Within Boltzmann equation in the hybrid HSE06, Cu2Be13Te14 (space group Pm) (temperature: 300) is found to have an average κ_L at 300 K (HSE06, BTE) of 4.83 W/m-K, a LTC in the most thermally resistive direction at 300 K from the phonon Boltzmann equation at the HSE06 level of 2.06 W/m-K, a HSE06 Boltzmann-transport lattice thermal conductivity anisotropy (highest/lowest direction) at 300 K of 3.16, an average phonon broadening relative to mode frequency at 300 K from the BTE with the HSE06 hybrid functional of 2.49 % and a relative weight of the Wigner coherence term in κ_lat at 300 K (BTE with the HSE06 hybrid functional) of 9.69 %.
When ZnGa2O4 (Fd-3m) is measured, the thermal conductivity is 22.1 W/(m K) (spinel, single crystal, 298 K). Within Boltzmann equation in the hybrid HSE06, spinel zinc gallium oxide (space group Fd-3m) (temperature: 300) is found to have an average κ_L at 300 K (HSE06, BTE) of 23.33 W/m-K, a LTC in the most thermally resistive direction at 300 K from the phonon Boltzmann equation at the HSE06 level of 23.33 W/m-K, a HSE06 Boltzmann-transport lattice thermal conductivity anisotropy (highest/lowest direction) at 300 K of 1.00, an average phonon broadening relative to mode frequency at 300 K from the BTE with the HSE06 hybrid functional of 1.59 % and a relative weight of the Wigner coherence term in κ_lat at 300 K (BTE with the HSE06 hybrid functional) of 3.15 %.
Within Boltzmann equation in the hybrid HSE06, Zr2O3S (space group Pcca) (temperature: 300) is found to have an average κ_L at 300 K (HSE06, BTE) of 4.14 W/m-K, an average phonon broadening relative to mode frequency at 300 K from the BTE with the HSE06 hybrid functional of 3.30 % and a relative weight of the Wigner coherence term in κ_lat at 300 K (BTE with the HSE06 hybrid functional) of 23.14 %.
Within Boltzmann equation in the hybrid HSE06, Cs3InSb2 (space group Immm) (temperature: 300) is found to have an average κ_L at 300 K (HSE06, BTE) of 0.24 W/m-K, a LTC in the most thermally resistive direction at 300 K from the phonon Boltzmann equation at the HSE06 level of 0.22 W/m-K, a HSE06 Boltzmann-transport lattice thermal conductivity anisotropy (highest/lowest direction) at 300 K of 1.21, an average phonon broadening relative to mode frequency at 300 K from the BTE with the HSE06 hybrid functional of 6.98 % and a relative weight of the Wigner coherence term in κ_lat at 300 K (BTE with the HSE06 hybrid functional) of 27.44 %.
hafnium(II) chloride (space group P6_3/mmc) (temperature: 300) was studied in Boltzmann equation in the hybrid HSE06+D3, where its average κ_L at 300 K (HSE06, BTE) equals 50.73 W/m-K, its LTC in the most thermally resistive direction at 300 K from the phonon Boltzmann equation at the HSE06 level equals 2.58 W/m-K, its HSE06 Boltzmann-transport lattice thermal conductivity anisotropy (highest/lowest direction) at 300 K equals 28.99, its average phonon broadening relative to mode frequency at 300 K from the BTE with the HSE06 hybrid functional equals 0.28 % and its relative weight of the Wigner coherence term in κ_lat at 300 K (BTE with the HSE06 hybrid functional) equals 0.10 %.
AlGeAs (space group P3m1) (temperature: 300) was studied in Boltzmann equation in the hybrid HSE06, where its average κ_L at 300 K (HSE06, BTE) equals 49.23 W/m-K, its LTC in the most thermally resistive direction at 300 K from the phonon Boltzmann equation at the HSE06 level equals 37.19 W/m-K, its HSE06 Boltzmann-transport lattice thermal conductivity anisotropy (highest/lowest direction) at 300 K equals 1.49, its mode-averaged phonon linewidth normalized by frequency at 300 K with the HSE06 hybrid functional equals 0.3 % and its relative weight of the Wigner coherence term in κ_lat at 300 K (BTE with the HSE06 hybrid functional) equals 0.24 %.
Within Boltzmann equation in the hybrid HSE06, PdB5P7O26 (space group P2) (temperature: 300) is found to have an average κ_L at 300 K (HSE06, BTE) of 11.95 W/m-K, a LTC in the most thermally resistive direction at 300 K from the phonon Boltzmann equation at the HSE06 level of 4.40 W/m-K, a HSE06 Boltzmann-transport lattice thermal conductivity anisotropy (highest/lowest direction) at 300 K of 3.71, an average phonon broadening relative to mode frequency at 300 K from the BTE with the HSE06 hybrid functional of 1.04 % and a relative weight of the Wigner coherence term in κ_lat at 300 K (BTE with the HSE06 hybrid functional) of 5.87 %.
Within Boltzmann equation in the hybrid HSE06, Tl2LuSc5Te10 (space group Pm) (temperature: 300) is found to have an average κ_L at 300 K (HSE06, BTE) of 0.38 W/m-K, a LTC in the most thermally resistive direction at 300 K from the phonon Boltzmann equation at the HSE06 level of 0.22 W/m-K, a HSE06 Boltzmann-transport lattice thermal conductivity anisotropy (highest/lowest direction) at 300 K of 2.83, an average phonon broadening relative to mode frequency at 300 K from the BTE with the HSE06 hybrid functional of 5.75 % and a relative weight of the Wigner coherence term in κ_lat at 300 K (BTE with the HSE06 hybrid functional) of 33.66 %.
the zirconium tin oxide ZrSnO4 (space group Cmmm) (temperature: 300) was studied in Boltzmann equation in the hybrid HSE06, where its average κ_L at 300 K (HSE06, BTE) equals 30.16 W/m-K, its LTC in the most thermally resistive direction at 300 K from the phonon Boltzmann equation at the HSE06 level equals 24.22 W/m-K, its HSE06 Boltzmann-transport lattice thermal conductivity anisotropy (highest/lowest direction) at 300 K equals 1.68, its average phonon broadening relative to mode frequency at 300 K from the BTE with the HSE06 hybrid functional equals 1.27 % and its relative weight of the Wigner coherence term in κ_lat at 300 K (BTE with the HSE06 hybrid functional) equals 1.00 %.
the barium tin iridium oxide BaSnIr2O6 (space group C2/m) (temperature: 300) was studied in Boltzmann equation in the hybrid HSE06, where its average κ_L at 300 K (HSE06, BTE) equals 11.85 W/m-K, its HSE06 lattice thermal conductivity along the least conductive direction at 300 K equals 2.51 W/m-K, its ratio of the largest to the smallest principal lattice thermal conductivity at 300 K calculated with the HSE06 hybrid functional equals 7.3, its mode-averaged phonon linewidth normalized by frequency at 300 K with the HSE06 hybrid functional equals 0.9 % and its relative weight of the Wigner coherence term in κ_lat at 300 K (BTE with the HSE06 hybrid functional) equals 2.49 %.
sodium cuprate(III) (space group Cmcm) (temperature: 300) was studied in Boltzmann equation in the hybrid HSE06, where its average κ_L at 300 K (HSE06, BTE) equals 14.73 W/m-K, its HSE06 lattice thermal conductivity along the least conductive direction at 300 K equals 4.10 W/m-K, its ratio of the largest to the smallest principal lattice thermal conductivity at 300 K calculated with the HSE06 hybrid functional equals 8.6, its mode-averaged phonon linewidth normalized by frequency at 300 K with the HSE06 hybrid functional equals 2.2 % and its relative weight of the Wigner coherence term in κ_lat at 300 K (BTE with the HSE06 hybrid functional) equals 2.40 %.
Within Boltzmann equation in the hybrid HSE06+D3, Nb2SiTe4 (space group P-1) (temperature: 300) (remark: k-mesh untested) is found to have an average κ_L at 300 K (HSE06, BTE) of 13.06 W/m-K, a LTC in the most thermally resistive direction at 300 K from the phonon Boltzmann equation at the HSE06 level of 3.41 W/m-K and a HSE06 Boltzmann-transport lattice thermal conductivity anisotropy (highest/lowest direction) at 300 K of 5.46.
Na2PtO2 (space group Immm) (temperature: 300) was studied in Boltzmann equation in the hybrid HSE06, where its average κ_L at 300 K (HSE06, BTE) equals 22.08 W/m-K, its HSE06 lattice thermal conductivity along the least conductive direction at 300 K equals 7.21 W/m-K, its ratio of the largest to the smallest principal lattice thermal conductivity at 300 K calculated with the HSE06 hybrid functional equals 7, its mode-averaged phonon linewidth normalized by frequency at 300 K with the HSE06 hybrid functional equals 1.5 % and its relative weight of the Wigner coherence term in κ_lat at 300 K (BTE with the HSE06 hybrid functional) equals 0.77 %.
Within Boltzmann equation in the hybrid HSE06, AlSiCN (space group R3m) (temperature: 300, grain: 20) is found to have an average κ_L at 300 K (HSE06, BTE) of 264.20 W/m-K, a LTC in the most thermally resistive direction at 300 K from the phonon Boltzmann equation at the HSE06 level of 227.42 W/m-K, a HSE06 Boltzmann-transport lattice thermal conductivity anisotropy (highest/lowest direction) at 300 K of 1.24, an average phonon broadening relative to mode frequency at 300 K from the BTE with the HSE06 hybrid functional of 0.16 %, a relative weight of the Wigner coherence term in κ_lat at 300 K (BTE with the HSE06 hybrid functional) of 0.22 % and an average lattice thermal conductivity at 300 K for a grain size of 20 nm (HSE06) of 32.4 W/m-K.
Within Boltzmann equation in the hybrid HSE06, the platinum titanium oxide PtTiO4 (space group Cmmm) (temperature: 300) is found to have an average κ_L at 300 K (HSE06, BTE) of 22.67 W/m-K, a LTC in the most thermally resistive direction at 300 K from the phonon Boltzmann equation at the HSE06 level of 12.26 W/m-K, a HSE06 Boltzmann-transport lattice thermal conductivity anisotropy (highest/lowest direction) at 300 K of 3.42, an average phonon broadening relative to mode frequency at 300 K from the BTE with the HSE06 hybrid functional of 3.18 % and a relative weight of the Wigner coherence term in κ_lat at 300 K (BTE with the HSE06 hybrid functional) of 2.04 %.
Within Boltzmann equation in the hybrid HSE06, TlPbLaSi3O9 (space group P-1) (temperature: 300) is found to have an average κ_L at 300 K (HSE06, BTE) of 0.78 W/m-K, a LTC in the most thermally resistive direction at 300 K from the phonon Boltzmann equation at the HSE06 level of 0.70 W/m-K, a HSE06 Boltzmann-transport lattice thermal conductivity anisotropy (highest/lowest direction) at 300 K of 1.24, a mode-averaged phonon linewidth normalized by frequency at 300 K with the HSE06 hybrid functional of 4.0 % and a relative weight of the Wigner coherence term in κ_lat at 300 K (BTE with the HSE06 hybrid functional) of 38.86 %.
zinc-blende beryllium telluride (temperature: 300) was studied in Boltzmann equation in the hybrid HSE06, where its average κ_L at 300 K (HSE06, BTE) equals 87.17 W/m-K, its LTC in the most thermally resistive direction at 300 K from the phonon Boltzmann equation at the HSE06 level equals 87.17 W/m-K, its HSE06 Boltzmann-transport lattice thermal conductivity anisotropy (highest/lowest direction) at 300 K equals 1.00, its average phonon broadening relative to mode frequency at 300 K from the BTE with the HSE06 hybrid functional equals 0.18 % and its relative weight of the Wigner coherence term in κ_lat at 300 K (BTE with the HSE06 hybrid functional) equals 0.24 %.
rhombohedral Lu6MoO12 (temperature: 300) was studied in Boltzmann equation in the hybrid HSE06, where its average κ_L at 300 K (HSE06, BTE) equals 2.68 W/m-K, its LTC in the most thermally resistive direction at 300 K from the phonon Boltzmann equation at the HSE06 level equals 2.46 W/m-K, its HSE06 Boltzmann-transport lattice thermal conductivity anisotropy (highest/lowest direction) at 300 K equals 1.27, its average phonon broadening relative to mode frequency at 300 K from the BTE with the HSE06 hybrid functional equals 3.48 % and its relative weight of the Wigner coherence term in κ_lat at 300 K (BTE with the HSE06 hybrid functional) equals 19.52 %.
Within Boltzmann equation in the hybrid HSE06, ZnAlAsSe (space group R3m) (temperature: 300, grain: 20) is found to have an average κ_L at 300 K (HSE06, BTE) of 18.11 W/m-K, a LTC in the most thermally resistive direction at 300 K from the phonon Boltzmann equation at the HSE06 level of 16.11 W/m-K, a HSE06 Boltzmann-transport lattice thermal conductivity anisotropy (highest/lowest direction) at 300 K of 1.19, an average phonon broadening relative to mode frequency at 300 K from the BTE with the HSE06 hybrid functional of 0.65 %, a relative weight of the Wigner coherence term in κ_lat at 300 K (BTE with the HSE06 hybrid functional) of 0.41 % and an average lattice thermal conductivity at 300 K for a grain size of 20 nm (HSE06) of 4.37 W/m-K.
MgAl4SiP6 (space group C222) (temperature: 300) was studied in Boltzmann equation in the hybrid HSE06, where its average κ_L at 300 K (HSE06, BTE) equals 48.67 W/m-K, its LTC in the most thermally resistive direction at 300 K from the phonon Boltzmann equation at the HSE06 level equals 42.56 W/m-K, its HSE06 Boltzmann-transport lattice thermal conductivity anisotropy (highest/lowest direction) at 300 K equals 1.22, its average phonon broadening relative to mode frequency at 300 K from the BTE with the HSE06 hybrid functional equals 0.36 % and its relative weight of the Wigner coherence term in κ_lat at 300 K (BTE with the HSE06 hybrid functional) equals 0.61 %.
Sc2Al4WO12 (space group R-3) (temperature: 300) was studied in Boltzmann equation in the hybrid HSE06, where its average κ_L at 300 K (HSE06, BTE) equals 10.56 W/m-K, its LTC in the most thermally resistive direction at 300 K from the phonon Boltzmann equation at the HSE06 level equals 10.47 W/m-K, its HSE06 Boltzmann-transport lattice thermal conductivity anisotropy (highest/lowest direction) at 300 K equals 1.03, its average phonon broadening relative to mode frequency at 300 K from the BTE with the HSE06 hybrid functional equals 1.25 % and its relative weight of the Wigner coherence term in κ_lat at 300 K (BTE with the HSE06 hybrid functional) equals 6.08 %.
TiOS (space group I4/m) (temperature: 300) was studied in Boltzmann equation in the hybrid HSE06, where its average κ_L at 300 K (HSE06, BTE) equals 3.27 W/m-K, its LTC in the most thermally resistive direction at 300 K from the phonon Boltzmann equation at the HSE06 level equals 2.43 W/m-K, its HSE06 Boltzmann-transport lattice thermal conductivity anisotropy (highest/lowest direction) at 300 K equals 2.04, its average phonon broadening relative to mode frequency at 300 K from the BTE with the HSE06 hybrid functional equals 5.70 % and its relative weight of the Wigner coherence term in κ_lat at 300 K (BTE with the HSE06 hybrid functional) equals 17.00 %.
Within Boltzmann equation in the hybrid HSE06, the yttrium cobalt oxide YCo3O6 (space group C2/m) (temperature: 300) is found to have an average κ_L at 300 K (HSE06, BTE) of 34.91 W/m-K, a HSE06 lattice thermal conductivity along the least conductive direction at 300 K of 16.59 W/m-K, a ratio of the largest to the smallest principal lattice thermal conductivity at 300 K calculated with the HSE06 hybrid functional of 3, a mode-averaged phonon linewidth normalized by frequency at 300 K with the HSE06 hybrid functional of 0.5 % and a relative weight of the Wigner coherence term in κ_lat at 300 K (BTE with the HSE06 hybrid functional) of 0.70 %.
Within Boltzmann equation in the hybrid HSE06, Be2B2O5 (space group Cm) (temperature: 300) is found to have an average κ_L at 300 K (HSE06, BTE) of 111.09 W/m-K, a LTC in the most thermally resistive direction at 300 K from the phonon Boltzmann equation at the HSE06 level of 62.41 W/m-K, a HSE06 Boltzmann-transport lattice thermal conductivity anisotropy (highest/lowest direction) at 300 K of 3.04, an average phonon broadening relative to mode frequency at 300 K from the BTE with the HSE06 hybrid functional of 0.30 % and a relative weight of the Wigner coherence term in κ_lat at 300 K (BTE with the HSE06 hybrid functional) of 0.00 %.